Computed values

With PBEsol on HSE06 geometries, we obtain for F at the O position adjacent to interstitial H (F(O)–H(i)) in quartz (SiO2) (P3221) (charge +1, spin 1/2, about C1 symmetry, nucleus: O with 2 Si at 1.61 to 1.62 Å, 2.27 Å from the atom with the most spin) (remark: this charge is never the stable one) a ¹⁷O Fermi contact term of -13.9 MHz, a ¹⁷O dipolar hyperfine coupling T (A∥ = a_iso + 2T) of -6.17 MHz, a CQ(¹⁷O) of -5.04 MHz and a site spin magnetisation (Voronoi-cell integration) of 0.035 electrons.

With r2SCAN on HSE06 geometries, we obtain for Al on Hf's site next to N on O's site in monoclinic HfO2 (P21/c) (charge -1, spin 1/2, on the O site with 3 Hf at a mean 2.08 Å, about C1 symmetry, nucleus: O with 3 Hf at 2.04 to 2.14 Å, 2.81 Å from the atom with the most spin) (remark: this charge is never the stable one; in a test radical the isotropic part was over 25% off the all-electron value) a ¹⁷O Fermi contact term of -13.3 MHz and a ¹⁷O dipolar hyperfine coupling T (A∥ = a_iso + 2T) of -5.63 MHz.